Simulation summary

(110)-oriented NiAl with Al(CH₃CH(CH₂)CH₃)2Cl adsorbed on its Al/Ni-terminated surface was studied in rev-vdW-DF2, where its shortest Al-Ni distance (adsorbate Al, surface Ni) equals 2.52 Å, its shortest Al_ads–Al_surf distance equals 3.16 Å, its shortest Cl-Al distance (adsorbate Cl, surface Al) equals 2.37 Å, its d_Al–C of the adsorbed species equals 2.00 Å, its longest C–C bond in the adsorbed species equals 1.54 Å and its d_Al–Cl of the adsorbed species equals 2.38 Å.

Within vdW-DF2, AlMe2(OiPr) adsorbed on bare Ni(111) (adsorbed without dissociation, 1.20/nm²) (remark: at best metastable, as a reacted form is lower in r2SCAN+rVV10) is found to have a shortest adsorbate–surface Al–Ni distance of 2.54 Å.